Simulation summary

Calculations on a surface Ti atom (bonded to 5 O, and to N of the adsorbate; 1.5 Å below the adsorbate-free surface's top heavy atom) beside intact adsorbed pyridine on hydroxylated anatase TiO2 (001) facet with 4.7 singly coordinated OH groups per nm² (coverage 0.78 per nm²) with HSE06 ΔSCF on r2SCAN+rVV10 geometries (remark: the real surface's full reconstruction is left out; its calibration, in a metal, may not carry over; less sure for a transition metal in a compound) yield a Ti 2p3/2 BE (vs. E_vac of the adsorbate-free surface, one-point calibration to experiment) of 463.70 eV. With RPBE ΔSCF on r2SCAN+rVV10 geometries, we obtain for a surface Ti atom (bonded to H and 9 Ti, and to O of the adsorbate; 0.1 Å above the adsorbate-free surface's top heavy atom; one of 2 alike) beside reacted EtOH (split into C2H5O (on Ti) and H (on Ti)) on clean Ti(0001) surface (coverage 0.84 per nm²) (remark: its lab check passed, but had no case like this; other products may be lower) a binding energy of the Ti 2p3/2 photoemission line (zero at the Fermi level, calibrated using one measured line) of 453.92 eV and a XPS chemical shift of Ti 2p3/2 from the substrate component of 0.18 eV. Calculations on a Ti atom (bonded to 3 N at 2.07 to 2.13 Å, 1 O at 2.16 Å and 1 Hf at 3.43 Å; 2.0 Å from the defect's centre; in the electrode's outer plane that the polarization points away from) at an O vacancy (1.4 Å outside the electrode's outer plane that the polarization points away from) in a stack of Hf0.5Zr0.5O2 (orthorhombic) between TiN(111) contacts with LAK ΔSCF on r2SCAN geometries (remark: atoms' shifts narrowly missed their lab check; one small model of the interface; the stack's own moments are left out) yield a Ti 2p3/2 CEBE (zero at E_F, scale calibrated to one measured line) of 454.65 eV and a Ti 2p XPS chemical shift from the mean line of the electrode interior in the defect-free stack of -0.33 eV. Calculations on a surface Ti atom (bonded to 5 N, and to C of the adsorbate; level with the adsorbate-free surface's top heavy atom; one of 2 alike) beside reacted NiCp2 (split into C5H5Ni (on N) and C5H5 (on Ti)) on bare TiN(100) (coverage 0.86 per nm²) with RPBE ΔSCF on r2SCAN+rVV10 geometries (remark: its lab check passed, but had no case like this; its calibration, in a metal, may not carry over; other products may be lower) yield a binding energy of the Ti 2p3/2 photoemission line (zero at the Fermi level, calibrated using one measured line) of 454.93 eV. Calculations on a Ti atom (bonded to 5 N at 2.06 to 2.14 Å and 1 O at 2.10 Å; bonded to the added O; 2.3 Å into the electrode from the electrode's outer plane) at interstitial O (0.3 Å into the electrode from the electrode's outer plane) in a stack of TiN(001)/m-HfO2(010)/TiN(001) stack with 7.5 extra O atoms per nm² with r2SCAN ΔSCF (remark: atoms' shifts narrowly missed their lab check; one small model of the interface; includes a wider rearrangement of the stack; atoms move off their sites) yield a Ti 2p3/2 CEBE (zero at E_F, scale calibrated to one measured line) of 455.49 eV and a Ti 2p XPS chemical shift from the mean line of the electrode interior in the defect-free stack of 0.34 eV.